Ho₅Sb₃ in #193, 121Sb Mössbauer spectroscopy / r²SCAN+rVV10 / chemical isomer shift of antimony with respect to InSb 1.72 mm/s / Mössbauer quadrupole coupling of antimony -2.92 mm/s / Sb-site V_zz 6.65 ×10²¹ V/m² / asymmetry parameter of the electric field gradient at Sb 0.22
LaSb₂O₆ in #162, 121Sb Mössbauer spectroscopy / r2SCAN meta-GGA / chemical isomer shift of antimony with respect to InSb 2.70 mm/s / Mössbauer quadrupole coupling of antimony -2.00 mm/s / Sb-site V_zz 4.56 ×10²¹ V/m² / asymmetry parameter of the electric field gradient at Sb 0.00
Pd9CuSb2 in P4/mmm, 121Sb Mössbauer spectrum / r2SCAN meta-GGA / chemical isomer shift of antimony with respect to InSb 0.57 mm/s / Mössbauer quadrupole coupling of antimony 0.72 mm/s / Sb-site V_zz -1.64 ×10²¹ V/m² / asymmetry parameter of the electric field gradient at Sb 0.00
Au2InSb in P-6m2, 121Sb Mössbauer spectrum / r2SCAN meta-GGA / chemical isomer shift of antimony with respect to InSb -1.85 mm/s / Mössbauer quadrupole coupling of antimony 1.61 mm/s / Sb-site V_zz -3.66 ×10²¹ V/m² / asymmetry parameter of the electric field gradient at Sb 0.00
SrMnSbO₆ in #149, 121Sb Mössbauer spectroscopy / r2SCAN meta-GGA / chemical isomer shift of antimony with respect to InSb 7.72 mm/s / Mössbauer quadrupole coupling of antimony -1.55 mm/s / Sb-site V_zz 3.54 ×10²¹ V/m² / asymmetry parameter of the electric field gradient at Sb 0.00
Au7In2SnSb2 in C2/m, 121Sb Mössbauer spectrum / r2SCAN meta-GGA / chemical isomer shift of antimony with respect to InSb -2.28 mm/s / Mössbauer quadrupole coupling of antimony -4.45 mm/s / Sb-site V_zz 10.2 ×10²¹ V/m² / asymmetry parameter of the electric field gradient at Sb 0.47
SrPtSb in #194, 121Sb Mössbauer spectroscopy / r²SCAN+rVV10 / chemical isomer shift of antimony with respect to InSb 1.70 mm/s / Mössbauer quadrupole coupling of antimony 3.14 mm/s / Sb-site V_zz -7.16 ×10²¹ V/m² / asymmetry parameter of the electric field gradient at Sb 0.00
Cs3SbO4 in Pnma, 121Sb Mössbauer spectrum / r²SCAN+rVV10 / chemical isomer shift of antimony with respect to InSb 6.03 mm/s / Mössbauer quadrupole coupling of antimony 0.73 mm/s / Sb-site V_zz -1.66 ×10²¹ V/m² / asymmetry parameter of the electric field gradient at Sb 0.67
CaPt₅Sb₂ in #71, 121Sb Mössbauer spectroscopy / r2SCAN meta-GGA / chemical isomer shift of antimony with respect to InSb 2.14 mm/s / Mössbauer quadrupole coupling of antimony -6.95 mm/s / Sb-site V_zz 15.8 ×10²¹ V/m² / asymmetry parameter of the electric field gradient at Sb 0.21
Sr₂ZnBiSb in #36, 121Sb Mössbauer spectroscopy / r²SCAN+rVV10 / chemical isomer shift of antimony with respect to InSb 1.13 mm/s / Mössbauer quadrupole coupling of antimony 7.48 mm/s / Sb-site V_zz -17.1 ×10²¹ V/m² / asymmetry parameter of the electric field gradient at Sb 0.78
Ba₆Au₃Sb in #11, 121Sb Mössbauer spectroscopy / r2SCAN meta-GGA / chemical isomer shift of antimony with respect to InSb 1.01 mm/s / Mössbauer quadrupole coupling of antimony 1.95 mm/s / Sb-site V_zz -4.44 ×10²¹ V/m² / asymmetry parameter of the electric field gradient at Sb 0.38
KZn₄Sb₃O₁₂ in #146, 121Sb Mössbauer spectroscopy / r2SCAN meta-GGA / chemical isomer shift of antimony with respect to InSb 7.79 mm/s / Mössbauer quadrupole coupling of antimony 2.19 mm/s / Sb-site V_zz -5.00 ×10²¹ V/m² / asymmetry parameter of the electric field gradient at Sb 0.78
ordered In₀.₇₅Al₀.₂₅Sb in #215, 121Sb Mössbauer spectroscopy / r²SCAN+rVV10 / chemical isomer shift of antimony with respect to InSb 0.74 mm/s / Mössbauer quadrupole coupling of antimony 1.12 mm/s / Sb-site V_zz -2.56 ×10²¹ V/m² / asymmetry parameter of the electric field gradient at Sb 0.00
Au₃Sb₂Te₂ in #2, 121Sb Mössbauer spectroscopy / r²SCAN+rVV10 / chemical isomer shift of antimony with respect to InSb -2.48 mm/s / Mössbauer quadrupole coupling of antimony -5.84 mm/s / Sb-site V_zz 13.3 ×10²¹ V/m² / asymmetry parameter of the electric field gradient at Sb 0.67
τ-Ni₂₁B₆Sb₂, 121Sb Mössbauer spectroscopy / r2SCAN meta-GGA / chemical isomer shift of antimony with respect to InSb 2.74 mm/s / Mössbauer quadrupole coupling of antimony 0.00 mm/s
La3SbO3 in C2/m, 121Sb Mössbauer spectrum / r2SCAN meta-GGA / chemical isomer shift of antimony with respect to InSb 1.25 mm/s / Mössbauer quadrupole coupling of antimony -1.62 mm/s / Sb-site V_zz 3.70 ×10²¹ V/m² / asymmetry parameter of the electric field gradient at Sb 0.28